First-principles data

compound; space group; system; theory; remark; smallest interatomic separation [angstrom]
M-yttrium tantalate; -; -; DFT-PBE; -; 1.880
Al4GeO8; C2/m; -; DFT-PBE; -; 1.761
rock-salt KCl; Fm-3m; (001) surface, 15.6 Å film; DFT-PBEsol; doubtful; 3.091
MoGeSi; C2/m; -; DFT-PBEsol; -; 2.582
Ni3In2Sb2; C2/m; -; DFT-PBE; -; 2.625
lithium nickel palladium arsenide Li4NiPdAs4; C2/m; -; DFT-PBEsol; -; 2.374
niobium diarsenide (NbAs2); C2/m; -; DFT-PBE; -; 2.486
HfTiO4; P2/c; -; DFT-PBE; -; 1.929